Computed values

DFT (PBEsol) predicts that the band of the twist of SiH2 bonded to I and O (mixed with the rock of SiH2 bonded to I and O; one mode per cell) at the reacting site before the step O-SiH2I* + H2O → O-SiH2(OH)* + HI (earlier: SiH2I2 binds at O-H and loses I as HI) on α-cristobalite SiO2(101) surface with 4.9 single silanol groups per nm² (1.6 nm² per periodic cell) (remark: not checked against measurements; rough, from few k-points) has an in-plane IR intensity per cell (x + y) of 9.6 km/mol.